Calculated properties

gaseous Pt(OH) (name: hydroxoplatinum) was studied in CCSD(T)//ωB97X-D3(BJ) (remark: not checked against measurements), where its IE_v equals 9.38 eV, its first adiabatic ionization energy equals 9.33 eV, its vertical EA equals 1.92 eV, its adiabatic electron affinity E_ea equals 1.95 eV and its negative-ion vertical detachment energy equals 2.00 eV.

Within PBE0-D3(BJ)//ωB97X-D3(BJ), gaseous WCl5(SMe) (name: pentachloro(methanethiolato)tungsten) (remark: not checked against measurements) is found to have an IE_v of 9.39 eV, an AIE (cation rearranges) of 8.59 eV, a vertical EA of 3.58 eV, an adiabatic electron affinity E_ea of 3.87 eV and a negative-ion vertical detachment energy of 3.99 eV.

gaseous TaOBr (name: bromooxotantalum) was studied in CCSD(T)//ωB97X-D3(BJ) (remark: not checked against measurements; a ground state's spin is unsure), where its IE_v equals 7.98 eV, its first adiabatic ionization energy equals 7.78 eV, its vertical EA equals 1.90 eV and its adiabatic electron affinity E_ea equals 2.02 eV.

gaseous GaCl(OiPr) (name: chloro(isopropoxo)gallium) was studied in ωB97M-V//ωB97X-D3(BJ) (remark: not checked against measurements), where its IE_v equals 8.54 eV, its vertical EA equals 1.94 eV, its adiabatic electron affinity E_ea equals 2.77 eV and its negative-ion vertical detachment energy equals 3.39 eV.

Within CCSD(T)//ωB97X-D3(BJ), gaseous Te(OEt)2 (name: diethoxotellurium) (remark: not checked against measurements) is found to have an IE_v of 8.12 eV, a first adiabatic ionization energy of 7.79 eV, an adiabatic electron affinity E_ea of 1.12 eV and a negative-ion vertical detachment energy of 2.78 eV.

Within r2SCAN-D4//ωB97X-D3(BJ), gaseous Zn(CH2tBu)Cl (name: chloro(neopentyl)zinc) (remark: this method's mean absolute error is over its lab check's limit) is found to have an IE_v of 9.66 eV.

Within PBE0-D3(BJ)//ωB97X-D3(BJ), gaseous CH3CCl3 (name: 1,1,1-trichloroethane) is found to have an IE_v of 10.79 eV.

Within PBE0-D3(BJ)//ωB97X-D3(BJ), gaseous ScH2 (name: scandium dihydride) (remark: not checked against measurements) is found to have an IE_v of 6.88 eV, a vertical EA of 0.71 eV, an adiabatic electron affinity E_ea of 0.77 eV and a negative-ion vertical detachment energy of 0.81 eV.

Within CCSD(T)//ωB97X-D3(BJ), gaseous MoO2MeCl (name: chloro(methyl)dioxomolybdenum) (remark: not checked against measurements) is found to have an IE_v of 11.37 eV, an AIE (cation rearranges) of 9.52 eV, a vertical EA of 1.39 eV, an adiabatic electron affinity E_ea of 2.11 eV and a negative-ion vertical detachment energy of 2.46 eV.

gaseous Cr(CO)4 (name: tetracarbonylchromium) was studied in r2SCAN-D4//ωB97X-D3(BJ), where its IE_v equals 8.29 eV.

Within PBE0-D3(BJ)//ωB97X-D3(BJ), gaseous TeCl4 (name: tellurium tetrachloride) (remark: not checked against measurements) is found to have an IE_v of 10.26 eV, a first adiabatic ionization energy of 9.87 eV, a vertical EA of 1.82 eV and a negative-ion vertical detachment energy of 4.42 eV.

Within ωB97M-V//ωB97X-D3(BJ), gaseous Bi(SH) (name: (sulfanyl)bismuth) (remark: not checked against measurements) is found to have an IE_v of 7.78 eV, a first adiabatic ionization energy of 7.77 eV, a vertical EA of 1.37 eV, an adiabatic electron affinity E_ea of 1.47 eV and a negative-ion vertical detachment energy of 1.48 eV.